Simulation summary

Compound, Symmetry, System, Method, Remark, Result
the reaction CH3CH(CH3)OH* → CH3CH(CH2)OH* + H* on Mo(110) precovered with 2.3 acac per nm², -, "1.75 nm² cell, acac: acetylacetonate", rev-vdW-DF2, this method missed its lab check on clean surfaces' barriers; the layer has a lower arrangement that the search missed, reaction barrier measured from the adsorbed reactant 0.85 eV
the reaction Ru(cymene)(chd)* + O* → Ru(cyclo[C(C(CH3)2)CHCHC(CH3)CHCH])(chd)* + OH* on Ru(0001) precovered with 7.5 O per nm², -, "1.59 nm² cell, chd: 1,3-cyclohexadiene, cymene: p-cymene", rev-vdW-DF2, this method missed its lab check on clean surfaces' barriers; it binds differently on the clean surface; the clean surface's cell may differ in width, "ΔEa,app (covered − clean), with gas-phase reference states 0.76 eV"
a single Ti adatom on Rh(111) under 3% of biaxial tension, -, -, RPBE, the same calculation in r2SCAN+rVV10 missed its lab check on metal adatoms, "Ead, free-atom reference (negative for exothermic adsorption) -6.089 eV"
amorphous SiO2 with 4.1 F per nm², -, "C atom (bonded to H, 2 C and Hf; one of 8 alike) of intact adsorbed Hf(MeCp)2Me(OMe), coverage 0.69 per nm²", HSE06 ΔSCF on r²SCAN+rVV10 geometries, "its lab check passed, but had no case like this; one small patch, and a learned potential made the glass; the surface is metastable, as it has a lower form; partly dissociated, with a bond stretched by over 18%", binding energy Eb of the carbon 1s level with respect to the vacuum level of the surface without adsorbates (calibrated to one measured line) 290.48 eV
monoclinic hafnium oxide, #14, "complex of substitutional indium on the hafnium site and substitutional lutetium on the hafnium site, N↑ − N↓ equivalent to 1 μB at q = -1 and 0 μB at q = -2, higher-lying local minimum at q = -1", HISS, one charge is never the lowest (negative U); the pair isn't bound at some charges; from an extrapolated curve; such values missed their lab check, "ΔE_rel at q = -1, initial geometry q = -2 1.30 eV; Huang–Rhys factor for lattice relaxation after the charge-state change -2 → -1, evaluated in charge state -1 43"
reaction SiH3CH3* → CH3* + SiH3* on Si-terminated CoSi2(111) precovered with 5.4 CH3 per nm², -, simulation cell of 1.12 nm² in the surface plane, rev-vdW-DF2, this method missed its lab check on clean surfaces' barriers; the surface itself rearranges; the layer rearranges into a lower form than its reference, reverse activation barrier from the separately adsorbed products 2.63 eV
Ta₂AlC, #194, substitutional lanthanum on the tantalum site, DFT-r2SCAN, not checked against measurements, heat of solution of lanthanum (references: bulk La and bulk Ta) 3.30 eV
the reaction Ni(cyclo[CCHCHCHCH])(NO)* → Ni(NO)* + cyclo[CCHCHCHCH]* on Al-terminated Ni2Al3(10-11), -, -, harmonic transition-state theory on RPBE//rev-vdW-DF2, "the surface itself rearranges; a lower path, on which other bonds change too, may exist; DFT didn't follow the whole path", log10 k_fwd (s⁻¹) at 200 °C -2.6; log10 k_fwd (s⁻¹) at 300 °C 0.2; log10 k_fwd (s⁻¹) at 400 °C 2.2
"ZrN(100), initially unterminated, after 2.4 N/nm² were exchanged for 3 Cl each", -, lateral cell area of 0.84 nm², rev-vdW-DF2//r²SCAN+rVV10, -, E_vac − EF 5.45 eV; change in work function from the unmodified surface 2.72 eV
"Hf₀.₅Zr₀.₅O₂:(Ba,Ta) in the polar Pca2₁ phase, on 3.12% and 6.25% of cation sites respectively", -, "zero stress, one Zr₁₅Hf₁₄Ta₂BaO₆₄ SQS supercell, coherent switching, oxygen moving across the cation planes, Pbcm pathway", HSE06 on r²SCAN+rVV10 geometries, not checked against measurements, ferroelectric switching barrier 158.0 meV per formula unit
O vacancy with added H and OH near the interface of SiO2 on the polar faces of 4H-SiC, -, "depth 0.7 Å in a-SiO₂ from interface 2, on C-face 4H-SiC (0001̄)", DFT-HSE06, one site in one model; its depth differs with its charge, total spin moment in charge state 0 0.00 Bohr magnetons
gas-phase dissociative electron attachment e⁻ + WCl4(OiPr)2 → WCl3(OiPr)2 + Cl⁻, -, -, B2GP-PLYP-D3(BJ)//ωB97X-D3(BJ), not checked against measurements, 0 K thermochemical threshold energy -0.68 eV
β-silicon nitride, #176, "complex of substitutional carbon on the silicon site and substitutional titanium on the silicon site, charge -1, spin 1/2, about Cs symmetry, nucleus: Si with 4 N at 1.71 to 1.73 Å, 3.15 Å from the atom with the most spin", r²SCAN on HSE06 geometries, -, net spin within the atom's Voronoi cell 0.005 electrons
gaseous TiCl(NMe2), -, name: chloro(dimethylamido)titanium, binary-encounter-Bethe (BEB) theory on G0W0 levels//ωB97X-D3(BJ), not checked against measurements, total ionisation cross section σ_ion for 50 eV electrons 15.8 Å²; total ionisation cross section σ_ion for 70 eV electrons 16.6 Å²; total ionisation cross section σ_ion for 100 eV electrons 16.0 Å²; total ionisation cross section σ_ion for 200 eV electrons 12.7 Å²; total ionisation cross section σ_ion for 500 eV electrons 7.43 Å²; total ionisation cross section σ_ion for 1000 eV electrons 4.50 Å²
ordered Hf₀.₅Zr₀.₅O₂, #7, "complex of substitutional nitrogen on the oxygen site and substitutional titanium on the hafnium site, polar orthorhombic phase, Hf and Zr in alternate (001) planes, charge 0, spin 1/2, on the O site with 2 Hf and 1 Zr at a mean 2.11 Å, about C1 symmetry, nucleus: Zr with 6 O at 2.02 to 2.27 Å and 1 N at 2.29 Å, 2.29 Å from the atom with the most spin", DFT-HSE06, hardly checked against measurements for such a metal; this charge is never the stable one; the isotropic part is numerically unsure by about 3 MHz; the isotropic part lacks core polarization, ⁹¹Zr Fermi contact term A_iso 7.95 MHz
bimolecular gas-phase insertion step SiCl₂ + CoCl₂ → Co(SiCl₃)Cl, -, -, PBE0-D3(BJ)//ωB97X-D3(BJ), the same calculation in ωB97M-V missed its lab check on transition metals' reaction enthalpies; a ground state's spin is unsure, ΔrH(298 K) -113.7 kJ/mol
vapor-phase conversion of SnHCl and AlH₃ into SnH₂ and AlH₂Cl by exchange of ligands, -, -, ωB97X-D3(BJ), -, r(Sn–Cl) of the reacting bond in the first reactant 2.36 Å; MBO of the reacting Sn–Cl bond in reactant 1 0.99; Hirshfeld partial charge on the Sn atom of the first reactant 0.39 e; length of the reacting Al–H bond in the second reactant 1.59 Å; BO_Mayer(Al–H) of the reacting bond in reactant 2 0.95; q_Hirshfeld(Al) in reactant 2 0.49 e
saddle point for the gas-phase WO₂Cl₂ + SiH₂I₂ → WO₂ClI + SiH₂ClI ligand-exchange reaction, -, along the singlet reaction coordinate, ωB97X-D3(BJ), -, length of the forming Si–Cl bond 2.31 Å; Si–Cl Mayer bond order (forming bond) 0.69
fluorinated wurtzite ZnO(101̄0) with 11.9 F per nm², -, "O atom (bonded to H and C; donating an H bond to F) of intact adsorbed HCOOH, surface coverage 0.75 nm⁻²", PBEsol ΔSCF on r²SCAN+rVV10 geometries, "not checked against measurements; the surface is metastable, as it has a lower form; at best metastable, as a reacted form is lower", O 1s binding energy shift relative to O bonded to H and C in gas-phase HCOOH -0.48 eV
Si(111) surface with each outermost Si atom capped by one H atom, -, "surface Si atom (bonded to H and 3 Si; 0.8 Å below the adsorbate-free surface's top heavy atom) beside reacted Br2 (split into 2 × Br (on Si)), surface coverage 0.87 nm⁻²", HSE06 ΔSCF on r²SCAN+rVV10 geometries, "its lab check passed, but had no case like this; other products may be lower", binding energy Eb of the silicon 2p3/2 level with respect to the vacuum level of the surface without adsorbates (calibrated to one measured line) 104.05 eV; binding energy offset of the silicon 2p3/2 photoemission peak from the substrate's own peak -0.01 eV
pristine β-Ga₂O₃(010), -, "reaction GaCl3* + PEt3(g) → GaCl3(PEt3)* at a top Ga atom (originally bonded to 3 O), lateral cell area of 1.37 nm²", RPBE//r²SCAN+rVV10, "not checked against measurements; a state may be metastable; the surface is metastable, as it has a lower form", ΔE_rxn for the ligand-uptake step -0.17 eV
non-crystalline In-Zn oxide of metal composition In:Zn = 1:1, -, "O atom (bonded to 4 In; 3.45 Å from the defect) at an O vacancy holding one H (charge -1; as H on metal; the missing O was bonded to 1 In and 3 Zn; nearest metals Zn at 2.2 Å, Zn at 2.2 Å, Zn at 2.2 Å, In at 2.3 Å and Zn at 2.7 Å)", HSE06 on r²SCAN geometries, "such values missed their lab check; a learned potential made the glass; it may ionize in a larger cell; metals trap two of the electrons, and in HSE06 such forms are almost never as stable as charge +1", nuclear quadrupole coupling constant C_Q of ¹⁷O 1.51 MHz
amorphous Ga-Zn oxide (Ga:Zn = 2:1), -, "Zn atom (bonded to 4 O at 1.91 to 2.13 Å), defect-free, quenched sample 6", r²SCAN with semicore states, "such values missed their lab check; a learned potential made the glass; the sign means little, as η is near 1", C_Q(⁶⁷Zn) 35.0 MHz
transfer of hfac from adsorbed Ir(hfac)(CO) to the Ir(100) surface to leave adsorbed Ir(CO), -, hfac: hexafluoroacetylacetonate, r²SCAN+rVV10//rev-vdW-DF2, this method puts whole depositions too far uphill; a bond is so stretched that an adsorbate may be little more than its pieces, "energy change of the surface reaction, each species adsorbed on its own -0.04 eV"